Within HSE06, hexagonal Dy3YN4 (P63/mmc) (remark: 4f levels left out) is found to have a calculated minimum direct band gap of 1.80 eV and a calculated band-gap energy (incl. SOC) of 1.52 eV.